{"compound": "Zn2Be3Se5", "space_group": "No. 160", "method": "r²SCAN+rVV10", "atomic volume [Å^3/atom]": 19.2}
{"compound": "ordered Sr0.75Ca0.25O", "space_group": "No. 221", "system": "-1% [001] uniaxial strain", "method": "PET-OMat-S (machine-learned potential)", "atomic volume [Å^3/atom]": 16.7}
{"compound": "Sc3AlN4", "space_group": "R-3m", "system": "+2% biaxial strain in the (0001) plane", "method": "PBEsol", "atomic volume [Å^3/atom]": 10.8}
{"compound": "Au2AgTeSe3I", "space_group": "No. 8", "method": "PBEsol", "atomic volume [Å^3/atom]": 26.9}
{"compound": "AlCuBe2Te4", "space_group": "No. 121", "system": "external pressure of 4.5 GPa", "method": "LDA", "atomic volume [Å^3/atom]": 22.5}
{"compound": "GaSbTa2O8", "space_group": "No. 3", "method": "r2SCAN", "atomic volume [Å^3/atom]": 11.9}
{"compound": "calcium disulphide", "space_group": "No. 71", "method": "r2SCAN", "atomic volume [Å^3/atom]": 23.5}
{"compound": "ZnNiRuY2", "space_group": "No. 44", "system": "-2% (001) biaxial strain", "method": "r²SCAN+rVV10", "atomic volume [Å^3/atom]": 18.5}
{"compound": "Li2SnN2", "space_group": "P-3m1", "method": "PBEsol", "atomic volume [Å^3/atom]": 10.0}
{"compound": "aluminium orthovanadate", "space_group": "No. 216", "system": "-1% (001) biaxial strain", "method": "PBEsol", "atomic volume [Å^3/atom]": 21.1}
{"compound": "WSrBa2O6", "space_group": "No. 225", "method": "r²SCAN+rVV10+SOC", "atomic volume [Å^3/atom]": 15.8}
{"compound": "ordered Si0.5Sn0.5", "space_group": "No. 166", "method": "GFN1-xTB (tight binding)", "atomic volume [Å^3/atom]": 26.5}
{"compound": "CuGaSeTe", "space_group": "I212121", "system": "+1.6% biaxial strain in the (100) plane", "method": "PET-OMat-S+D3(BJ) (machine-learned potential)", "atomic volume [Å^3/atom]": 24.5}
{"compound": "TaW2Ru", "space_group": "C2/m", "method": "PBEsol", "atomic volume [Å^3/atom]": 15.6}
{"compound": "RhBaO6I", "space_group": "No. 149", "method": "PBEsol", "atomic volume [Å^3/atom]": 15.1}
{"compound": "Ni2PdRuGe2", "space_group": "No. 99", "method": "r2SCAN", "atomic volume [Å^3/atom]": 13.1}
{"compound": "Ga3As2Sb", "space_group": "No. 186", "method": "PET-OMat-S (machine-learned potential)", "atomic volume [Å^3/atom]": 25.9}
{"compound": "InAgI4", "space_group": "No. 82", "system": "external pressure of 3 GPa", "method": "PET-MAD-S 1.6 (machine-learned potential)", "atomic volume [Å^3/atom]": 35.3}
{"compound": "GaAl3PAs2Sb", "space_group": "No. 1", "method": "PBEsol", "atomic volume [Å^3/atom]": 23.6}
{"compound": "InScY2N4", "space_group": "No. 25", "system": "-2.4% [001] uniaxial strain", "method": "r2SCAN", "atomic volume [Å^3/atom]": 13.2}
{"compound": "Ge2SnTe3S", "space_group": "No. 8", "method": "PET-OMAD-S (machine-learned potential)", "atomic volume [Å^3/atom]": 27.6}
{"compound": "AlNiTi4", "space_group": "No. 97", "method": "r2SCAN", "atomic volume [Å^3/atom]": 15.9}
{"compound": "Au2AsPSe8", "space_group": "P1", "method": "HSE06+D3(BJ)", "atomic volume [Å^3/atom]": 26.9}
{"compound": "L12 Ni3Ge", "space_group": "Pm-3m", "system": "-4.5% biaxial strain in the (111) plane", "method": "r2SCAN", "atomic volume [Å^3/atom]": 10.4}